Task: estimate the r²SCAN result for Ta2MnRh9 [P4/mmm, No. 123].
Answer: magnetisation 0.22 T and spin polarisation at Fermi level 23 %

Q: What does r²SCAN give for Ti4GaAl [P4/mmm, No. 123]?
A: The quadrupole coupling size (Al) is 2.76 MHz and the highest NQR line (Al) is 0.829 MHz.

Task: estimate the HSE result for C16H10O4 [P21/c, No. 14].
Answer: calculated least direct gap 2.56 eV and calculated band gap with spin-orbit coupling 2.54 eV

Task: estimate the r²SCAN result for BaCO3 [C2/m].
Answer: mean Bader charge (Ba) 1.69 e, mean Bader charge (C) 2.33 e and mean Bader charge (O) -1.34 e

Task: estimate the r2SCAN+rVV10 result for gallium oxychloride (GaOCl) [Pmmn, No. 59].
Answer: volume 15.9 Å³/atom

Q: What does r²SCAN give for Nb5Fe6Al [Immm, No. 71]?
A: The field gradient Vzz (Al) is 0.22 ×10²¹ V/m², the field gradient's asymmetry (Al) is 0.60, the quadrupole coupling size (Al) is 0.770 MHz and the highest NQR line (Al) is 0.218 MHz.

Task: estimate the r2SCAN+U+rVV10 shifted to the HSE06 gap result for Rb2MoIBr5 [I4mm, No. 107].
Answer: calculated onset above band gap 0.65 eV, onset of direct absorption at 10 per μm 2.12 eV, direct absorption at 589 nm 8.2 per μm and efficiency of an ideal solar cell 0.5 μm thick by direct absorption 17.3 %

Q: What does r²SCAN give for Ta14WMo [P4/mmm, No. 123]?
A: The unscreened plasma energy of free electrons is 7.83 eV, the least unscreened plasma energy over polarisations is 7.77 eV, the lowest plasmon is 22.51 eV, the plasmonic quality −ε1/ε2 at 633 nm is 0.14, the sunlight absorbed by an opaque piece is 33 % and the daylight through a 10 nm film is 35 %.

Q: What does r²SCAN give for TbZn3 [Pnma, No. 62]?
A: The volume is 18.0 Å³/atom.

Q: What does r2SCAN+rVV10 give for C14H10N8S2 [P-1, No. 2]?
A: The electrons per atom (filled shells, C 2p) is 2.8, the band centre from the valence band top (filled shells, C 2p) is -4.52 eV, the electrons per atom (filled shells, H 1s) is 0.7, the band centre from the valence band top (filled shells, H 1s) is -5.39 eV, the electrons per atom (filled shells, N 2p) is 3.2 and the band centre from the valence band top (filled shells, N 2p) is -4.65 eV.

Task: estimate the r2SCAN+U+rVV10 result for TlCu2MoCl8 [P-1, No. 2].
Answer: mean Bader charge (Tl) 0.80 e, mean Bader charge (Cu) 0.86 e, mean Bader charge (Mo) 1.97 e and mean Bader charge (Cl) -0.56 e

Q: What does GW (G0W0@r2SCAN) give for 21H-silicon carbide?
A: The calculated band gap is 2.88 eV.
In experiments on SiC (6H), the band gap is 3.02 eV (below 5 K).